Within r2SCAN+rVV10, the reaction C6H6N* + H2 → aniline + H* at a full inhibitor layer of aniline (bound by aniline + OH* → C6H6N* + H2O; 3.6 per nm²) on OH-covered wurtzite CoO(0001) (5.7 bridging OH/nm²) as a model for the native oxide on Co (1.40 nm² cell) (remark: the reference surface relaxed to a lower form; the surface rearranged as it relaxed) is found to have a d_H-Co (new bond, product state) of 1.78 Å.